compound & theory & remark & shortest Ta-N distance (adsorbate Ta, surface N) [Å] & minimum Ta(ads)-Ta(surf) bond distance [Å] & shortest C-Ta distance (adsorbate C, surface Ta) [Å] & shortest H-Ta distance (adsorbate H, surface Ta) [Å] & d_max(Ta-C) within the adsorbate [Å] & longest C-C bond length in the adsorbate [Å] \\
\hline
Ta(cyclo[CCHCHCHCH])Cp adsorbed on N-terminated ε-TaN(10-11) & rev-vdW-DF2 & an adsorbate's ring lies on the surface, and has nearly left its metal & 2.05 & 2.85 & 2.29 & 2.20 & 2.43 & 1.53 \\